Calculations on Al on Hf's site next to La on Hf's site in HfO2 (space group Pca21) with PBE0 yield a pair binding energy for Al(Hf)^-1 + La(Hf)^-1 ⇌ (Al(Hf)-La(Hf))^-2 (> 0 is attractive) of 0.21 eV. With r2SCAN, we obtain for Hf on Si's site next to N on O's site in alpha-quartz SiO2 (space group P3221) a pair binding energy for Hf(Si)^0 + N(O)^+1 ⇌ (Hf(Si)-N(O))^+1 (> 0 is attractive) of 0.11 eV, a pair binding energy for Hf(Si)^0 + N(O)^0 ⇌ (Hf(Si)-N(O))^0 (> 0 is attractive) of -0.24 eV and a pair binding energy for Hf(Si)^0 + N(O)^-1 ⇌ (Hf(Si)-N(O))^-1 (> 0 is attractive) of -0.19 eV. Calculations on interstitial H next to interstitial H in hexagonal La2O3 (space group P-3m1) with HSE06 yield a pair binding energy for Fermi level at the host's own trapped hole's level (> 0 is attractive) of 0.19 eV, a pair binding energy for EF = Ev + Eg/2 (> 0 is attractive) of 0.19 eV, a pair binding energy for n-type limit, EF = Ec (> 0 is attractive) of -0.11 eV and a pair binding energy for neutral pair from neutral constituents (> 0 is attractive) of 3.73 eV. Calculations on O on P's site next to Si on Ga's site in zinc-blende GaP (space group F-43m) with HSE06 (remark: O_P–Si_Ga(-2) has rearranged away from the named sites) yield a pair binding energy for n-type limit, EF = Ec (> 0 is attractive) of 1.58 eV. Calculations on N on O's site next to interstitial H in anatase TiO2 (space group I41/amd) with HSE06 yield a pair binding energy for N(O)^-1 + H(i)^+1 ⇌ (N(O)-H(i))^0 (> 0 is attractive) of 0.54 eV. Calculations on a Mg atom occupying an In lattice site complexed with a Mg atom occupying an In lattice site in bixbyite In2O3 (space group Ia-3) with HSE06 yield a pair binding energy for Mg(In)^0 + Mg(In)^0 ⇌ (Mg(In)-Mg(In))^0 (> 0 is attractive) of 1.37 eV and a pair binding energy for Mg(In)^-1 + Mg(In)^-1 ⇌ (Mg(In)-Mg(In))^-2 (> 0 is attractive) of -0.43 eV. With HSE06, we obtain for In on Zn's site next to a vacancy of Zn in zinc-blende ZnSe (space group F-43m) a pair binding energy for In(Zn)^+1 + V(Zn)^-1 ⇌ (In(Zn)-V(Zn))^0 (> 0 is attractive) of 0.57 eV and a pair binding energy for In(Zn)^+1 + V(Zn)^-2 ⇌ (In(Zn)-V(Zn))^-1 (> 0 is attractive) of 0.85 eV. Calculations on an Al atom occupying a B lattice site complexed with a B antisite on the N site in hexagonal BN with HSE06 (remark: some electrons of Al_B(-2) may be the host's own) yield a pair binding energy for n-type limit, EF = Ec (> 0 is attractive) of -0.21 eV. With PBE0, we obtain for an Al atom occupying a Zr lattice site complexed with a Si atom occupying a Hf lattice site in HfZrO4 (space group Pc) (alloy with ordered site occupancy) a pair binding energy for Al(Zr)^-1 + Si(Hf)^+1 ⇌ (Al(Zr)-Si(Hf))^0 (> 0 is attractive) of 0.59 eV and a pair binding energy for Al(Zr)^-1 + Si(Hf)^0 ⇌ (Al(Zr)-Si(Hf))^-1 (> 0 is attractive) of 0.50 eV. With PBE0, we obtain for F on O's site next to P on Si's site in HfSiO4 (space group I41/amd) a pair binding energy for F(O)^+1 + P(Si)^+1 ⇌ (F(O)-P(Si))^+2 (> 0 is attractive) of -1.22 eV. With HSE06, we obtain for a Cu atom occupying a Zn lattice site complexed with an O vacancy in ZnO a pair binding energy for p-type limit, EF = Ev (> 0 is attractive) of 0.40 eV, a pair binding energy for EF = Ev + Eg/2 (> 0 is attractive) of 0.60 eV, a pair binding energy for n-type limit, EF = Ec (> 0 is attractive) of 0.92 eV and a pair binding energy for neutral pair from neutral constituents (> 0 is attractive) of 0.16 eV. With HSE06, we obtain for a Mo atom occupying a W lattice site complexed with an O atom occupying a S lattice site in tungstenite (WS2) (space group P6_3/mmc) a pair binding energy for p-type limit, EF = Ev (> 0 is attractive) of -0.05 eV, a pair binding energy for EF = Ev + Eg/2 (> 0 is attractive) of -0.05 eV, a pair binding energy for n-type limit, EF = Ec (> 0 is attractive) of -0.05 eV and a pair binding energy for neutral pair from neutral constituents (> 0 is attractive) of -0.05 eV. Calculations on Ga on Si's site next to a vacancy of Si in 4H-SiC (space group P63mc) with HSE06 (remark: Ga_Si–v_Si(0) can rearrange into a lower defect; Ga_Si–v_Si can rearrange into a lower defect; v_Si can rearrange into a lower defect) yield a pair binding energy for p-type limit, EF = Ev (> 0 is attractive) of 0.36 eV and a pair binding energy for neutral pair from neutral constituents (> 0 is attractive) of 0.36 eV. With HSE06, we obtain for a Si atom occupying an In lattice site complexed with an As vacancy in CuAu-I ordered InGaAs2 (alloy with ordered site occupancy) (remark: the host may rearrange around Si_In–v_As(0)) a pair binding energy for Si(In)^+1 + V(As)^+1 + 2 e⁻ ⇌ (Si(In)-V(As))^0 (> 0 is attractive) of -0.33 eV. With HSE06, we obtain for a C atom occupying a Si lattice site complexed with a Hf atom occupying a Si lattice site in β-Si3N4 (remark: some electrons of C_Si–Hf_Si(-4) may be the host's own; C_Si–Hf_Si(-4) may not be converged; some electrons of Hf_Si(-2) may be the host's own) a pair binding energy for C(Si)^-2 + Hf(Si)^-2 ⇌ (C(Si)-Hf(Si))^-4 (> 0 is attractive) of 1.61 eV. Calculations on an Al atom occupying a Zr lattice site complexed with a N atom occupying an O lattice site in monoclinic ZrO2 with r2SCAN yield a pair binding energy for Al(Zr)^-1 + N(O)^+4 ⇌ (Al(Zr)-N(O))^+3 (> 0 is attractive) of 2.78 eV and a pair binding energy for Al(Zr)^-1 + N(O)^-1 ⇌ (Al(Zr)-N(O))^-2 (> 0 is attractive) of -0.31 eV. Calculations on S on O's site next to a vacancy of Ga in β-Ga2O3 (space group C2/m) with r2SCAN (remark: S_O–v_Ga can rearrange into a lower defect; v_Ga can rearrange into a lower defect) yield a pair binding energy for S(O)^0 + V(Ga)^0 ⇌ (S(O)-V(Ga))^0 (> 0 is attractive) of 4.17 eV, a pair binding energy for S(O)^0 + V(Ga)^-1 ⇌ (S(O)-V(Ga))^-1 (> 0 is attractive) of 2.45 eV and a pair binding energy for S(O)^0 + V(Ga)^-3 ⇌ (S(O)-V(Ga))^-3 (> 0 is attractive) of 0.69 eV. Calculations on an Al atom occupying a Sc lattice site complexed with a Sc vacancy in cubic Sc2O3 (space group Ia-3) with PBE0 yield a pair binding energy for Al(Sc)^0 + V(Sc)^0 ⇌ (Al(Sc)-V(Sc))^0 (> 0 is attractive) of 0.44 eV and a pair binding energy for Al(Sc)^0 + V(Sc)^-3 ⇌ (Al(Sc)-V(Sc))^-3 (> 0 is attractive) of -0.15 eV. With HSE06, we obtain for an Al atom occupying a Ga lattice site complexed with an O vacancy in InGaZnO4 (space group P2/m) (alloy with ordered site occupancy) a pair binding energy for Al(Ga)^0 + V(O)^+2 ⇌ (Al(Ga)-V(O))^+2 (> 0 is attractive) of 0.10 eV and a pair binding energy for Al(Ga)^0 + V(O)^0 ⇌ (Al(Ga)-V(O))^0 (> 0 is attractive) of 0.07 eV. Calculations on an Al atom occupying an Y lattice site complexed with a Ge atom occupying an Y lattice site in C-type Y2O3 with HSE06 yield a pair binding energy for EF = Ev + Eg/2 (> 0 is attractive) of 0.56 eV and a pair binding energy for neutral pair from neutral constituents (> 0 is attractive) of 0.67 eV. Calculations on a Hf atom occupying a Ge lattice site complexed with a N atom occupying an O lattice site in α-quartz GeO2 with HSE06 (remark: the host may rearrange around Hf_Ge–N_O(+2); the host may rearrange around N_O(+2)) yield a pair binding energy for Fermi level at the host's own trapped hole's level (> 0 is attractive) of 0.59 eV. With HSE06, we obtain for an interstitial H atom complexed with an interstitial H atom in Ge a pair binding energy for p-type limit, EF = Ev (> 0 is attractive) of 1.26 eV, a pair binding energy for EF = Ev + Eg/2 (> 0 is attractive) of 2.01 eV, a pair binding energy for n-type limit, EF = Ec (> 0 is attractive) of 1.55 eV and a pair binding energy for neutral pair from neutral constituents (> 0 is attractive) of 2.59 eV. With PBE0, we obtain for a B atom occupying an Al lattice site complexed with a S atom occupying a N lattice site in AlN a pair binding energy for B(Al)^0 + S(N)^+1 ⇌ (B(Al)-S(N))^+1 (> 0 is attractive) of 1.10 eV. With HSE06, we obtain for an O atom occupying a S lattice site complexed with an interstitial H atom in molybdenite (MoS2) (space group P6_3/mmc) a pair binding energy for O(S)^0 + H(i)^+1 ⇌ (O(S)-H(i))^+1 (> 0 is attractive) of 0.96 eV and a pair binding energy for O(S)^0 + H(i)^0 ⇌ (O(S)-H(i))^0 (> 0 is attractive) of 0.90 eV.